First-principles data

Crystal & Symmetry & Theory & Computed band gap E$_g$ [eV] \\
\hline
AlTeI & P2$_1$/c & HSE & 3.45 \\